Computed values

Within r2SCAN+rVV10, manganese-site copper in H2MnSeO5 [C2/c, monoclinic] (sublattice concentration 1/4) (remark: not the ground state) is found to have a total magnetization of the cell of 16 μB and a maximum atom-resolved spin moment of 4.362 μB.

Nitrogen-site sulfur (site 1 of 3) in SrMg2CrN4 [Pmn2_1, orthorhombic] (sublattice concentration 1/16) was studied in DFT-LDA, where its total magnetization of the cell equals 1 μB and its maximum atom-resolved spin moment equals 0.559 μB.

P substituting for S (next to 2 S) in KTlS3 [Cc] (1 in 24) was studied in r2SCAN meta-GGA, where its total magnetization of the cell equals 1 μB and its maximum atom-resolved spin moment equals 0.228 μB.

Zirconium-site niobium (site 1 of 2) in Zr2TiSiO8 [Cmm2, orthorhombic] (sublattice concentration 1/8) was studied in TM, where its total magnetization of the cell equals 0.999 μB and its maximum atom-resolved spin moment equals 0.550 μB.

Within DFT (PBEsol), the neutral hydrogen vacancy in H6Cu3ZnO6Cl2 [P-3m1, trigonal] (simulation box of 36 atoms) is found to have a total magnetization of the cell of 5 μB and a maximum atom-resolved spin moment of 0.621 μB.

Boron-site silicon in LiCa4B3N6 [Im-3m, cubic] (sublattice concentration 1/6) was studied in r2SCAN+rVV10, where its total magnetization of the cell equals 1 μB and its maximum atom-resolved spin moment equals 0.159 μB.

The neutral oxygen vacancy (site 1 of 3) in Mn4SnO8 [C2/m, monoclinic] (simulation box of 26 atoms) was studied in r2SCAN meta-GGA (remark: not the ground state), where its total magnetization of the cell equals 32 μB and its maximum atom-resolved spin moment equals 3.506 μB.

Oxygen-site phosphorus (2-fold site) in GdSeO3Cl [Pnma, orthorhombic] (sublattice concentration 1/12) was studied in DFT (PBEsol), where its total magnetization of the cell equals 29 μB and its maximum atom-resolved spin moment equals 6.857 μB.

A neutral oxygen interstitial in Rh9Co2Zn [P4/mmm, tetragonal] (simulation box of 48 atoms) was studied in DFT (PBEsol) (remark: doubtful), where its total magnetization of the cell equals 24.09 μB.

Within optPBE-vdW, a neutral Se vacancy (site 4 of 4) in CsCr5Se8 [C2/m] (28-atom cell) is found to have a total magnetization of the cell of 32.01 μB and a maximum atom-resolved spin moment of 3.389 μB.

Gallium-site germanium (site 4 of 4) in Ga4SeS3 [P-6m2, hexagonal] (sublattice concentration 1/24) was studied in r2SCAN+rVV10 (remark: doubtful), where its total magnetization of the cell equals 0.250 μB and its maximum atom-resolved spin moment equals 0.047 μB.

The neutral aluminum vacancy (site 7 of 8) in Al8PAs5Sb2 [Pm, monoclinic] (simulation box of 64 atoms) was studied in r2SCAN meta-GGA (remark: doubtful: the moment doesn't fit the electron count, so bands are partly filled on this k-mesh), where its total magnetization of the cell equals 2 μB and its maximum atom-resolved spin moment equals 0.344 μB.